## Si3Ge3Sn2 (Pc), 2 + 2 superlattice
MACE-MPA-0 (machine-learned potential) results
formation enthalpy: 0.1 eV/atom

## AlGaNAs (Pmm2)
GGA-PBE results
formation enthalpy: -0.4 eV/atom

## Cu3NiCo4 (#3)
LDA results
remark: doubtful: it includes the strain energy of another functional's geometry
formation enthalpy: 0.2 eV/atom

## InCuAuAg (#25), 2/2 superlattice
GGA-PBE results
formation enthalpy: 0.0 eV/atom

## MgPbSe2 (#186)
MS2 results
formation enthalpy: -0.8 eV/atom

## NiFeSeTe (#187), 2/2 superlattice
PET-OMat-S (machine-learned potential) results
formation enthalpy: -0.1 eV/atom